Calculated properties

compound & space group & case & theory & remark & result \\
\hline
C1 Ga1 Mo2 & - & (10-10)-oriented film, t ≈ 8 Å, outermost Ga atoms replaced with In & HSE & - & work function 4.25 eV \\
Ga2 S1 Si1 & I-42d & (110) surface, 7.8 Å thin film & HSE & - & ionization potential 5.55 eV \\
Al3 Mg3 Rh1 Si2 & P-62m & (10-10) surface, 11.6 Å thin film & optB88-vdW & doubtful: it includes the strain energy of another functional's geometry & E_surf 0.94 J/m2 \\
Ag1 Au4 Ni1 & P4/mmm & (110) surface, 8.1 Å thin film & r2SCAN+rVV10 & - & E_surf 1.54 J/m2 \\
Ag2 In1 Mg1 & Fm-3m & - & HSE & - & N(E) within ~0.4 eV of EF 0.192 states/eV per atom \\
Ge1 Pt1 Si1 & P4/mmm & - & r²SCAN & - & calculated band gap 0.00 eV \\
Ba1 In1 Pd1 & C2/m & (010) surface, 7.1 Å thin film & r2SCAN+SOC & doubtful: it includes the strain energy of another functional's geometry & E_surf 0.78 J/m2 \\
Ag1 In2 Na1 S6 Zn2 & Pm & - & PET-MAD-S 1.6 (machine-learned potential) & - & E_f -0.87 eV per atom \\
Bi1 Cl6 Cs1 Pb1 & P312 & - & HSE & - & calculated largest Eg near the Fermi energy 4.453 eV; calculated energy gap between occupied and unoccupied states 4.453 eV \\
N11 O1 Ta6 Y3 & Cm & widely separated impurity pair & r²SCAN & - & N(E) within ~0.4 eV of EF 0.211 states/eV per atom \\
RuPdAl2 & Cmmm & - & r²SCAN & - & atomic volume 13.7 Å³/atom \\
Ir1 Sn2 & Fm-3m & beryllium-on-tin substitution, doped with 3.12% beryllium & r2SCAN+SOC & - & N(E) within ~0.4 eV of EF 0.440 states/eV per atom \\
Ga2 Hg1 Se3 Te1 & P1 & neutral tellurium vacancy defect, 35-atom host supercell, chemical potentials taken from the elemental phases & r2SCAN+D3(BJ)-ATM & doubtful: it includes the strain energy of another functional's geometry & defect formation enthalpy ΔHf 1.87 eV \\
FeCoPt & Imm2 & - & GGA-PBEsol & without LO-TO splitting & maximum zone-center phonon frequency (no LO-TO splitting) 243 cm^-1 \\
Pd2GeSi & P4mm & (110) surface, 9.6 Å film & HISS & - & calculated band gap 0.00 eV \\
Ag1 Br3 Cl3 Cs2 Pb1 & Fmm2 & - & HSE & - & calculated band gap 0.00 eV \\
Ca3Cu2O5 & Immm & neutral Cu vacancy, 50-atom cell & r2SCAN+rVV10 & - & N(E) within ~0.4 eV of EF 0.167 states/eV per atom \\
Ag4 Pt4 Sc1 Y3 & Cm & - & HSE & - & calculated band gap 0.00 eV \\
Ta1 W4 Zr1 & P63mc & - & GGA-PBEsol & - & E_f -0.01 eV per atom \\
Zn8S3Se2Te3 & Pm & P substituting for Se (site 2 of 2), 1 in 4 & mBEEF & doubtful: it includes the strain energy of another functional's geometry & ΔE_sub 1.73 eV \\
RbK2I3 & Immm & (010) surface, 10.7 Å film & GGA-PBEsol & - & E_surf 0.09 J/m2 \\
HfPd2Ag & P4/mmm & (110) surface, 12.0 Å film & GGA-PBEsol & - & N(E) within ~0.2 eV of EF 0.396 states/eV per atom \\
YSc3As4 & Cmmm & - & r²SCAN & - & calculated band gap 0.00 eV \\
Ru1 Si1 Ta1 & P21/m & neutral tantalum vacancy defect (next to 7 Ru and 5 Si), 36 atoms/cell & r²SCAN & - & N(E) within ~0.4 eV of EF 0.599 states/eV per atom \\